Task: estimate the DFT (LDA) result for neutral interstitial N in HfZr$_2$N$_3$ (space group P$\bar{3}$m1, no. 164) (24-atom simulation cell, with respect to the elemental phases) (remark: doubtful: it includes the strain energy of another functional's geometry).
Answer: defect formation energy 2.38 eV

Q: What does WC give for a ZnAl(11$\bar{2}$0) slab (space group R$\bar{3}$m, no. 166) (film 4.3 angstroms in thickness) (remark: doubtful: it includes the strain energy of another functional's geometry)?
A: The surface energy is 1.26 J/m2.

Q: What does DFT (PBEsol) give for a tetragonal SrHfO$_3$(100) slab (film 8.6 angstroms in thickness)?
A: The surface energy is 1.35 J/m2.

Q: What does DFT (PBE) give for CSi7 (space group Pm)?
A: The mean distance from C to its 4 nearest neighbours is 2.032 Å.

Task: estimate the DFT (PBEsol) result for a film, in (10$\bar{1}$0) orientation, of Zn (with a thickness of about 11 Å).
Answer: work function 4.39 eV

Q: What does PET-OMAD-S (machine-learned potential) give for Ti$_4$C$_3$N (space group Pm$\bar{3}$m, no. 221)?
A: The volume is 9.7 Å³/atom.

Task: estimate the DFT (PBE) result for InGaAl2PAs3 (space group #38) (remark: doubtful: it includes the strain energy of another functional's geometry).
Answer: energy of mixing from Ga2Al2PAs3 and In2Al2PAs3 in the Amm2 structure 22.49 meV/atom

Task: estimate the rev-vdW-DF2 result for an As substitutional on Se (site 2 of 3) in W$_2$SSe$_3$ (space group P3m1, no. 156) (1 of 12 replaced).
Answer: substitution energy 1.41 eV